At the vdW-DF2 level, Ti4Ir2Co(0001) surface (R-3m, #166) (13.8 Å slab) shows an electron work function of 2.70 eV.
At the r²SCAN+D3(BJ)-ATM level, a neutral vacant aluminum site (VAl) in GaAl2As2Sb (Imm2, #44) (30 atoms per supercell) shows a calculated widest band gap in the vicinity of the Fermi level of 1.271 eV and a calculated electronic gap between occupied and empty levels of 0.000 eV.
At the HSE level, silver replacing titanium (AgTi) in karrooite (magnesium dititanate) (Cmcm, #63) (sublattice concentration 1/12) shows a calculated widest band gap in the vicinity of the Fermi level of 1.728 eV, a calculated electronic gap between occupied and empty levels of 1.676 eV, a net spin magnetisation per cell of 1 Bohr magnetons and a largest local spin magnetic moment μ_spin of 0.356 Bohr magnetons. In the lab, undoped MgTi2O5 (Cmcm) shows a band gap of 3.6 eV (298 K).
At the HSE level, FeRhCu2(1 0 0) surface (I-4m2, #119) (7.3 Å slab) (remark: doubtful: it includes the strain energy of another functional's geometry) shows a specific surface energy of 1.82 J/m^2.
At the PET-MAD-S 1.6 (machine-learned potential) level, Fr2NiHF3 (Fmm2, #42) shows a volume of 24.9 Å³/atom.
At the HSE level, a neutral vacant calcium site (VCa) (20-fold site) in Ca3Pt6PdB2 (C2/m, #12) (36 atoms per supercell) shows an electronic density of states near the Fermi level (within about 0.4 eV) of 0.250 states/eV per atom.
According to GGA-PBEsol, a neutral vacant antimony site (VSb) in Hf2Zr3Sb3 (P6_3/mcm, #193) (32 atoms per supercell) has an electronic density of states near the Fermi level (within about 0.4 eV) of 0.791 states/eV per atom.
At the GGA-PBEsol level, VPd3 (Pm-3m, #221) shows a formation energy from the elements of -0.24 eV/atom.